DFT results

formula  case  functional  result
gaseous Y(iPr)Cl2⁺  doublet, cation of: dichloro(isopropyl)yttrium  ωB97X-D3(BJ)  zero point energy (ZPE) 2.525 eV
w-AlN  Sc_Al–Ca_Al, charge +1, spin 1, about Cs symmetry, nucleus: Ca with 5 N at 2.18 to 2.75 Å, part of the defect, 2.22 Å from the atom with the most spin  HSE06 hybrid DFT  calcium-43 NQCC -3.87 MHz; asymmetry of the EFG tensor 0.89; Voronoi spin population of the atom 0.100 electrons; local s-channel spin population (PAW-sphere projection) 0.018 electrons; PAW-sphere p spin population of the atom 0.023 electrons; Nd↑ − Nd↓ in the atom's PAW sphere 0.069 electrons